Computed values

We ran PBEsol on orthorhombic PdPtCuAl (Fmmm, No. 69) and found that its incompressibility is 201 GPa. We ran mBEEF on neutral interstitial B in monoclinic Zr₆C₅ (C2/m, No. 12) (33 atoms per supercell) and found that its DOS within ~0.4 eV of EF is 0.241 states/eV per atom.